Calculated properties

| Formula | Case | Method | Remark | Result |
|---|---|---|---|---|
| Pt3GeSe4 | two-dimensional crystal | LAK | doubtful | electron affinity 5.1 eV |
| hexagonal WC | ε_biax = -1% in the (0001) plane | PBE | without LO-TO splitting | top optical phonon 613 cm⁻¹ |